Calculated properties

ZnTe (F-43m), intrinsic stacking fault on (111), under 2% compressive biaxial strain in the plane / LDA on r²SCAN geometries (remark: not checked against measurements) / planar fault energy: 15.2 mJ/m²
hexagonal Zn (P6_3/mmc), growth-type intrinsic stacking fault (I1) on (0001) / PBEsol on r²SCAN geometries (remark: not checked against measurements) / planar fault energy: 45.6 mJ/m²
hexagonal GaAs (P6_3mc), IDB* configuration of the (11-20) inversion domain boundary / r2SCAN (remark: not checked against measurements) / planar fault energy: 250 mJ/m²
cubic Rh (Fm-3m), (111) CTB / r2SCAN (remark: not checked against measurements) / planar fault energy: 118 mJ/m² / unrelaxed fault energy: 120 mJ/m²
cubic BAs (F-43m), intrinsic stacking fault (ISF) on (111), at an electron carrier density n_e of 10×10^20 cm^-3 / PBEsol on r²SCAN geometries (remark: not checked against measurements) / planar fault energy: 46.0 mJ/m²
GaN (P63mc), I1 stacking fault on (0001), under 3% tensile strain along the plane's normal, counting the work against that constant stress / PBEsol on r²SCAN geometries (remark: not checked against measurements) / planar fault energy: 16.9 mJ/m²
cubic Ir3Ta (Pm-3m), APB on (111), R = 1/2[1-10] / RPBE on r²SCAN geometries (remark: the same calculation in r2SCAN missed its lab check) / planar fault energy: 711 mJ/m²
hexagonal SiC (P6_3mc), (0001) stacking fault (4,3), 6H, Zhdanov sequence along the outward normal of the Si face / PBEsol on r²SCAN geometries (remark: not checked against measurements) / planar fault energy: 4.2 mJ/m²
Au (Fm-3m), intrinsic stacking fault on (111), in a short supercell / RPBE on r²SCAN geometries (remark: the same calculation in r2SCAN missed its lab check on alloys) / planar fault energy: 24.3 mJ/m²
cubic AlSb (F-43m), intrinsic stacking fault (ISF) on (111), 2% biaxial compressive strain in the plane / r2SCAN (remark: not checked against measurements) / planar fault energy: 18.9 mJ/m²
hexagonal AlN (P6_3mc), deformation-type intrinsic stacking fault (I2) on (0001), 2% biaxial compressive strain in the plane / PBEsol on r²SCAN geometries (remark: not checked against measurements) / planar fault energy: 140 mJ/m²
cubic MgO (Fm-3m), coherent twin on (111) whose composition plane is an anion layer / LDA on r²SCAN geometries (remark: not checked against measurements) / planar fault energy: 687 mJ/m²